Computed values

* Ti2CoIn (100) [C2/m], 6.2 Å film: DFT-r2SCAN mean nearest-neighbour distance 2.414 Å, film thickness (nucleus to nucleus) 5.277 Å, minimum atomic pair distance r_min 2.189 Å
* BaAsF [Cmcm], (001) surface, 4.3 Å film: DFT-r2SCAN mean nearest-neighbour distance 2.457 Å, film thickness (nucleus to nucleus) 2.147 Å, minimum atomic pair distance r_min 2.290 Å
* σ-Ni2P2O7 (010), 14.7 Å film: DFT-HSE06 (remark: not the ground state) mean nearest-neighbour distance 1.612 Å, film thickness (nucleus to nucleus) 14.05 Å, minimum atomic pair distance r_min 1.513 Å
* MoMnFeGa (110) [F-43m], 8.2 Å film: DFT-PBEsol mean nearest-neighbour distance 2.446 Å, film thickness (nucleus to nucleus) 6.593 Å, minimum atomic pair distance r_min 2.384 Å
* AgHg2AlS4 (100) [I-42m], 8.6 Å film: DFT-HSE06 mean nearest-neighbour distance 2.318 Å, film thickness (nucleus to nucleus) 8.866 Å, minimum atomic pair distance r_min 2.222 Å
* Sc2BiSbTe6 [Pm], nanosheet, 1 layer: r2SCAN+D3(BJ) mean nearest-neighbour distance 2.936 Å, thickness between the outermost atoms 7.164 Å, cell length a 4.233 Å, cell length b 7.332 Å
* RbAuC2 (110) [P4/mmm], 12.6 Å film: DFT-HSE06 mean nearest-neighbour distance 1.923 Å, film thickness (nucleus to nucleus) 9.649 Å, minimum atomic pair distance r_min 1.235 Å
* TaMo4S10 [Cm], nanosheet, 2 layers: r2SCAN+D3(BJ) mean nearest-neighbour distance 2.404 Å, thickness between the outermost atoms 9.184 Å, average interlayer spacing 6.046 Å
* Ni3AgAl4 (110) [P4/mmm], 8.1 Å film: DFT-r2SCAN mean nearest-neighbour distance 2.471 Å, film thickness (nucleus to nucleus) 6.285 Å, minimum atomic pair distance r_min 2.370 Å
* CaPd2InGa, (100)-oriented slab, about 9 Å thick (on the ordered crystal's own axes), with Sn for the outermost Ga: DFT-PBEsol mean nearest-neighbour distance 2.636 Å, thickness between the outermost atoms 7.508 Å, distance from a substituted site to the nearest host atom in the film 2.587 Å
* GaAlBi2 [I-42d], (110) surface, 4.5 Å film: DFT-r2SCAN mean nearest-neighbour distance 2.710 Å, film thickness (nucleus to nucleus) 2.892 Å, minimum atomic pair distance r_min 2.706 Å
* SrAgCrTe3 [P21/m], (001) surface, 9.4 Å film: DFT-r2SCAN mean nearest-neighbour distance 2.873 Å, film thickness (nucleus to nucleus) 7.213 Å, minimum atomic pair distance r_min 2.753 Å
* Sc2Te3 (010) [P21/m], 6.1 Å film: DFT-HSE06 mean nearest-neighbour distance 2.758 Å, film thickness (nucleus to nucleus) 5.062 Å, minimum atomic pair distance r_min 2.656 Å
* TaFeTe2 [P3m1], nanosheet, 3 layers: r2SCAN+D3(BJ) mean nearest-neighbour distance 2.544 Å, thickness between the outermost atoms 17.24 Å, average interlayer spacing 6.838 Å
* AgCu9 [C2/m], (010) surface, 5.4 Å film: DFT-r2SCAN mean nearest-neighbour distance 2.491 Å, film thickness (nucleus to nucleus) 3.984 Å, minimum atomic pair distance r_min 2.440 Å
* TaTe2Br2 (110) [C2/m], 11.1 Å film: DFT-PBEsol mean nearest-neighbour distance 2.693 Å, film thickness (nucleus to nucleus) 10.99 Å, minimum atomic pair distance r_min 2.502 Å
* Ru4RhAl5 (110) [P4/mmm], 8.4 Å film: DFT-r2SCAN mean nearest-neighbour distance 2.556 Å, film thickness (nucleus to nucleus) 6.327 Å, minimum atomic pair distance r_min 2.520 Å
* Ir3Co (100) [I4/mmm], 7.5 Å film: DFT-r2SCAN mean nearest-neighbour distance 2.592 Å, film thickness (nucleus to nucleus) 5.621 Å, minimum atomic pair distance r_min 2.577 Å
* Ru4Ni (010) [Immm], 5.5 Å film: DFT-r2SCAN mean nearest-neighbour distance 2.532 Å, film thickness (nucleus to nucleus) 3.619 Å, minimum atomic pair distance r_min 2.452 Å
* Mn3Ge [P63/mmc], (10-11) surface, 9.0 Å film: DFT-PBEsol (remark: doubtful) mean nearest-neighbour distance 2.417 Å, film thickness (nucleus to nucleus) 8.172 Å, minimum atomic pair distance r_min 2.347 Å
* Ca3Al2O6 (101) [I4/mmm], 10.8 Å film: DFT-HSE06 mean nearest-neighbour distance 1.951 Å, film thickness (nucleus to nucleus) 10.50 Å, minimum atomic pair distance r_min 1.745 Å
* Hf2TaSe6 [R-3], sheet, 4 layers: r2SCAN+D3(BJ) mean nearest-neighbour distance 2.617 Å, thickness between the outermost atoms 21.87 Å, average interlayer spacing 6.229 Å
* Li2NbF6 [P-31m], (10-10) surface, 8.6 Å film: DFT-r2SCAN mean nearest-neighbour distance 1.934 Å, film thickness (nucleus to nucleus) 6.994 Å, minimum atomic pair distance r_min 1.853 Å
* CaRuP, (100)-oriented slab, about 12 Å thick (on the ordered crystal's own axes), with Mg for the outermost Ca: DFT-PBEsol mean nearest-neighbour distance 2.514 Å, thickness between the outermost atoms 10.04 Å, distance from a substituted site to the nearest host atom in the film 2.795 Å